DFT results

crystal	case	method	remark	¹⁷O quadrupole coupling constant (C_Q) [MHz]	quadrupolar asymmetry
amorphous InGaZnO4 of low density (5.53 g/cm³)	O atom (neighbours Ga at 1.83 Å (which has 4 O), In at 2.03 Å (6 O), In at 2.13 Å (5 O); 3.92 Å from the defect) at interstitial H (charge -1; as H on metal; nearest metals Ga at 1.5 Å, Ga at 2.5 Å, Ga at 2.6 Å, Zn at 3.2 Å and Ga at 3.4 Å)	HSE06 on r2SCAN geometries	such values missed their lab check; a learned potential made the glass; usually not the lowest form at this charge; includes a lasting rearrangement of the glass	4.67	0.50